Simulation summary

At the r2SCAN level, TaNbVN3 [P-6m2] (P-6m2 order with 0% unlike pairs) shows a formation energy of -1.32 eV/atom.